Calculated properties

strontium diiodide [Pnma, orthorhombic] by DFT (r2SCAN) -> crystal density 4.77 g/cm^3, formation energy ΔE_cp relative to the most competing phases 41 meV atom⁻¹, cohesive energy 3.35 eV/atom; vs measured: SrI2 (Pbca): density 4.55 g/cm³, cohesive energy 225.5 kcal/mol, or 3.26 eV per atom
C14 FeBe2 [P63/mmc, hexagonal], no spin by DFT (r2SCAN) -> crystal density 5.06 g/cm^3, cohesive energy 4.09 eV/atom, N(E_F) 1.097 per eV per atom; vs measured: FeBe2 (P63/mmc): density 4.632 g/cm³ (X-ray density)
UPSe [P4/nmm] by DFT (r2SCAN) -> crystal density 8.85 g/cm^3, formation energy ΔE_cp relative to the most competing phases -36 meV atom⁻¹, cohesive energy 5.10 eV/atom, N(E_F) 0.63 per eV per atom
dichromium pentoxide [C2/m, monoclinic] by r2SCAN+U -> crystal density 3.31 g/cm^3, formation energy ΔE_cp relative to the most competing phases 66 meV atom⁻¹